DFT results

Crystal & Symmetry & System & Functional & Remark & Result & lab value \\
\hline
Al$_{2}$ZnAs$_{2}$Te & Cmc2$_{1}$ & - & DD-r2SCANH with spin-orbit coupling & - & excess of the least direct gap over the band gap by DD-r2SCANH 0.00 eV & - \\
Co2Si-type Ni$_{2}$Ge & - & compare: mixture & BEEF-vdW against the same mixture & - & energy in BEEF-vdW above the mixture of its competing phases -3 meV per atom & - \\
YFe11Si & Pmma & - & r²SCAN & - & volume 13 Å³/atom & - \\
Pd8As & Cmmm & interstitial C & r²SCAN & - & binding energy of one added C atom -0.34 eV; volume that one added C atom takes up 8.3 Å³; change of the cell's net moment with one C atom added 0.00 μB & - \\
HfS2 & Fd-3m & - & r2SCAN+D4 & - & volume 23 Å³/atom & - \\
BaMg30B42 & P31m & - & r²SCAN & - & density 2.47 g/cm³; energy above competing phases 38 meV/atom; cohesive energy 4.44 eV/atom; states at Fermi level 0.28 per eV per atom & - \\
KAs & P2$_{1}$2$_{1}$2$_{1}$ & - & r²SCAN & - & net magnetic moment 0.0 μB/atom & - \\
Gd$_{2}$O$_{3}$ & Pbca & - & HSE06 & - & computed band gap 5.2 eV & Gd2O3 (cubic, Ia-3): band gap 5.4 eV \\
orthorhombic YLaO$_{3}$ & - & - & GGA-PBEsol & - & computed band gap 4.4 eV & - \\
Th$_{2}$CsI$_{5}$ & Pbcm & - & HSE06 & - & computed band gap 0.6 eV & - \\
ZrTh$_{2}$O$_{6}$(110) slab & Immm & - & r²SCAN & - & surface energy 0.8 J/m2 & - \\
Sc2Zr10Ga4C7Br & P63/mmc & - & r²SCAN & - & formation energy -0.9 eV/atom & - \\
Ru$_{4}$Nd$_{3}$CaO$_{12}$ & Pm & - & r²SCAN & 4f levels left out & computed band gap 0.0 eV & - \\
AlScF$_{6}$ & R$\bar{3}$ & - & HSE06 & - & computed band gap 9.4 eV & - \\
TiHfTl$_{4}$O$_{10}$ & P2$_{1}$/m & - & HSE06 & - & computed least direct gap 1.72 eV; computed band gap with spin-orbit coupling 1.72 eV; density 9.48 g/cm³; energy above competing phases 36 meV/atom & - \\
HfNi4Cu & R3m & - & r²SCAN & - & root-mean-square Fermi velocity 2.50 10⁵ m/s; plasma frequency along a 3.16 eV; plasma frequency along b 3.16 eV; plasma frequency along c 2.67 eV & - \\